According to PBEsol, TiVSi2 (Cmmm) has a density of states at the Fermi level of 0.659 states/eV per atom and a mean Fermi velocity of 3.292 10⁵ m/s.